compound & system & functional & remark & energy of the transition state with respect to the separated reactants [eV] & activation barrier from the adsorbed state [eV] & ΔETS = ETS(with inhibitor) − ETS(without inhibitor), best site on each surface [eV] \\
\hline
a-HfO2 with an OH site density of 6.7 sites/nm² & reaction O-H* + Hf(NMe2)4 → O-Hf(NMe2)3* + HNMe2 (Hf(NMe2)4 = tetrakis(dimethylamido)hafnium) at a full inhibitor layer of dichlorodimethylsilane (bound by SiMe2Cl2 + H* → SiC2H6Cl* + HCl; 3.3 per nm²), less one molecule per cell,, 1.19 nm² cell & rev-vdW-DF2//r2SCAN+rVV10 & not checked against measurements; one patch of a glass that a learned potential made; the top may be a constrained point on the way into the layer & -0.06 & 0.54 & 1.61 \\